Calculated properties

[PBEsol] BaCuSn2 (Cmcm, no. 63): calculated VBM–CBM gap = 0.00 eV